DFT results

formula & symmetry & case & method & remark & result \\
\hline
Zr(NEtMe)4 adsorbed on Si(111), with one Cl on each top Si atom & - & coverage 0.65 per nm², intact & r2SCAN+rVV10 & the gap nearly closes, so it's sensitive to the cell and method & deformation energy of the surface 0.00 eV; deformation energy of the adsorbate 0.06 eV; interaction energy of the deformed adsorbate and surface -0.73 eV; nonlocal dispersion term of the adsorption energy -0.56 eV \\
bare NiAl(110) & - & recoil ejection of Ni from the surface, kick along the outward normal to the Ni atom, which has 4 Ni-Ni and 6 Ni-Al bonds to the surface and lies 0.17 Å below the highest atom, 0.92 nm² cell at 0 K & r2SCAN molecular dynamics & not checked against measurements & threshold recoil energy 6.06 eV; ratio of the threshold recoil energy to the frozen-atom removal energy 1.02 \\
HfO$_2$(001) (monoclinic, aminated, 3.8 bridging NH$_2$ + 3.8 bridging OH per nm²) & - & N atom (bonded to 2 H and N; accepting an H bond from N, donating an H bond to O) of intact adsorbed N2H4, coverage 0.95 per nm² & r2SCAN ΔSCF on r2SCAN+rVV10 geometries & its lab check passed, but had no case like this; the surface is metastable, as it has a lower form & core-level N 1s binding energy (from the vacuum level of the adsorbate-free surface, calibrated to one measured line) 405.01 eV \\
clean Ge(100)-p(2×2) surface with asymmetric dimers & - & C atom (in C6H18N3Sn; bonded to 3 H and N; one of 6 alike) of the adsorbed product of the step Sn(NMe2)4 → Sn(NMe2)3* + NMe2*, coverage 0.78 per nm² & PBEsol ΔSCF on r2SCAN+rVV10 geometries & its lab check passed, but had no case like this; the product may have lower forms & core-level C 1s binding energy (from the vacuum level of the adsorbate-free surface, calibrated to one measured line) 290.69 eV \\
coherently strained Al$_{0.25}$Ga$_{0.75}$N on GaN(0001) & - & Ga atom (bonded to 3 N at 1.94 Å; 2.0 Å from the defect's centre; 3.5 Å into the Al0.25Ga0.75N from the interface at the N face (000-1) of GaN) at an N vacancy (charge +1; 4.1 Å into the Al0.25Ga0.75N from the interface at the N face (000-1) of GaN) in a stack & HSE06 ΔSCF & atoms' shifts narrowly missed their lab check; one small model of the interface; the alloy is an ordered stand-in; includes this model's interface dipole & core-level Ga 2p binding-energy shift (relative to the mean line inside the GaN without the defect) 0.64 eV \\
clean In$_{0.5}$Ga$_{0.5}$As(110) surface & - & Si atom (bonded to N and 3 C) of intact adsorbed SiMe3(NMe2), coverage 0.69 per nm² & r2SCAN+rVV10 & the alloy is an ordered stand-in & bond length Si-N 1.82 Å; shortest bond length Si-C 1.86 Å; longest bond length Si-C 1.87 Å; height above the adsorbate-free surface's top heavy atom 3.2 Å \\
amorphous In-Ga-Zn oxide (In:Ga:Zn = 1:4:1) & - & Ga atom (bonded to 5 O; 3.68 Å from the defect) at interstitial H (charge -1; as H on metal; nearest metals Zn at 1.6 Å, Ga at 1.8 Å, Ga at 2.4 Å, Ga at 2.8 Å and Ga at 2.9 Å) & LAK on r2SCAN geometries & such values missed their lab check; a learned potential made the glass; usually not the lowest form at this charge; includes a lasting rearrangement of the glass & quadrupole coupling C_Q of ⁷¹Ga 10.5 MHz \\
cubic Y$_2$O$_3$ & Ia-3, no. 206 & Cu$_{\mathrm{Y}}$, on the Y site with 6 O neighbours at a mean 2.28 Å, net spin 1 μB at charge +1 and 2 μB at charge 0, in a metastable form at charge 0 & DFT-HSE06 & the host also self-traps holes; such energies were too low in their lab check & vertical photoionization energy (hole release from charge +1) 2.34 eV \\
oxygen vacancy near the a-ZrO$_2$/a-Al$_2$O$_3$ interface & - & 0.0 Å into the amorphous Al2O3 from interface 1, at a site bonded to 2 Al + 1 Zr & DFT-r2SCAN & one site in one model; not converged with the cell's size; an unsure charge correction; a lower structure may be missing; the same calculation in HSE06 missed its lab check & effective correlation energy U (charge +1) 0.07 eV \\
ALD surface step H$_2$O* + Br* → HBr* + OH* on Mo(321) with 6.3 nm⁻² of preadsorbed Br & - & 1.11 nm² cell & rev-vdW-DF2 & the saddle has no imaginary mode on a rigid slab; the saddle is mainly another motion than the bond's breaking & O-H distance in the transition state (breaking bond) 1.79 Å; H-Br distance in the transition state (forming bond) 1.47 Å; net Bader charge on the adsorbate in the transition state -0.59 e; zero-point correction to the forward barrier -0.10 eV \\
bixbyite In$_2$O$_3$ & Ia-3, no. 206 & N$_{\mathrm{O}}$, charge +2, spin 1/2, about C1 symmetry, nucleus: In with 5 O at 2.09 to 2.21 Å and 1 N at 2.32 Å, 2.32 Å from the atom with the most spin & DFT-HSE06 & the isotropic part lacks core polarization & principal ¹¹⁵In hyperfine value (smallest in size) -193 MHz; principal ¹¹⁵In hyperfine value (middle in size) -228 MHz; principal ¹¹⁵In hyperfine value (largest in size) -236 MHz \\
RhCl(CO)$_2$ on Al/Rh(111) at an Al precoverage of 11.9 atoms/nm² & - & 1.01 nm² cell & optB88-vdW//rev-vdW-DF2 & the same calculation in rev-vdW-DF2 missed its lab check on clean surfaces; a bond is so stretched that an adsorbate may be little more than its pieces; an adsorbed state may be short-lived; it may split as it lands; the search may have missed a lower arrangement of the layer & adsorption energy (negative if bound) -4.24 eV; change in adsorption energy from the clean surface (positive if weaker) -0.71 eV \\
interstitial Ge in H-free amorphous SiOC at 9% C & - & charge 0, mean over cells & r2SCAN+rVV10 on r2SCAN geometries & not checked against measurements; the glass is a bond-switching model & barrier to migrate 10 Å from its lowest site 3.17 eV \\
Al$_3$Sc & Pm-3m, no. 221 & randomly placed Ni atoms on Al sites, 2.9 per 100 lattice sites, or 4% of the Al sites & DFT-PBEsol & - & typical distance from Ni to the nearest Ni 5.18 Å; typical distance from Ni to the nearest Sc 2.89 Å; typical distance from Ni to the nearest Al 2.71 Å; typical distance from Sc to the nearest Sc 4.02 Å; typical distance from Sc to the nearest Al 2.85 Å; typical distance from Al to the nearest Al 2.85 Å \\
TS2 of the HF$_2$⁻-mediated Ge-Si bond cleavage with NH$_4$⁺ in water for the SiGe model cluster GeH(OH)$_2$-SiH$_3$ & - & 3 further explicit waters, etchant at 1 mol/L, its parts already together, associative path; at this point: Ge-Si breaks & B3LYP-D4/C-PCM & - & Ge-Si distance (bond to the leaving group) 3.495 Å; magnitude of the imaginary frequency 109 cm-1 \\
the reaction Ni(tmeda)Cl2(g) + CH3CH2OH(g) → Ni(s) + tmeda(g) + CH3CHO(g) + 2 HCl(g) & - & tmeda: tetramethylethylenediamine & r2SCAN+rVV10//rev-vdW-DF2 & this method missed its lab check, putting depositions too far uphill & electronic reaction energy 2.44 eV; reaction free energy with each gas at 1 bar (200 °C) 0.54 eV; reaction free energy with each gas at 1 bar (300 °C) 0.22 eV; reaction free energy with each gas at 1 bar (400 °C) -0.10 eV \\